DFT results

When Ba2HgS2Br2 (C2/m, monoclinic) is calculated with HSE06 hybrid DFT, the crystal density is 4.199 g/cm3, the average nearest-neighbor distance ⟨dNN⟩ is 2.821 Å, the lattice parameter a is 15.23 Å, the lattice constant b is 4.843 Å, the lattice parameter c is 8.434 Å and the interaxial angle β in the conventional cell is 117.2 °.

When Nb2MoPt (P4/mmm, tetragonal) is calculated with MACE-MPA-0 (machine-learned potential), the volume is 16.8 Å³ per atom.

When Be2Sn2P3Sb (C2, monoclinic) is calculated with HISS+SOC, the calculated smallest valence-to-conduction band gap at the same k-point is 1.351 eV.

When Mg4GeTe3S2 (Cm, monoclinic) (on the lattice of Mg4GeSe3S2) is calculated with r2SCAN meta-GGA, the min. optical phonon freq. at Γ (imag. as negative) is 43.55 cm-1.

We ran r2SCAN meta-GGA on NaCaAt3 (P63/mmc) (at 3 GPa) and found that its min. optical phonon freq. at Γ (imag. as negative) is -70.85 cm-1, its average electronic part of the relative permittivity is 4.188, its mean long-wavelength refractive index is 2.046 and its optical birefringence (extraordinary minus ordinary) is -0.060.

When Pd4PtAg4 (I4/mmm, tetragonal) (+2% uniaxial strain along [001], other dimensions held) is calculated with DFT (PBEsol), the min. optical phonon freq. at Γ (imag. as negative) is 100.4 cm-1.

When Ag2AlAsS4 (P1, triclinic) is calculated with PBEsol+D3 (remark: doubtful: it includes the strain energy of another functional's geometry), the formation enthalpy is -0.43 eV atom⁻¹.

When Ca2MgNSb (P4/mmm, tetragonal) is calculated with HSE06 hybrid DFT, the volume is 20.7 Å³ per atom.